Simulation summary

Compound & Case & Theory & Remark & q(E$_F$ = E$_{VBM}$), Al$_{0.25}$Ga$_{0.75}$N [e] & Stable charge state at the CBM of Al$_{0.25}$Ga$_{0.75}$N [e] \\
\hline
substitutional S on the site of a threefold N with three Ga neighbours, near an interface of SiO$_2$ on polar Al$_{0.25}$Ga$_{0.75}$N & 1.1 Å into the Al0.25Ga0.75N from interface 2, the N face, (000-1), of Al0.25Ga0.75N against SiO2 & HSE06 & one site in one model; shallow levels aren't counted; the defect moves or rebonds away from this site & 2 & 0.00 \\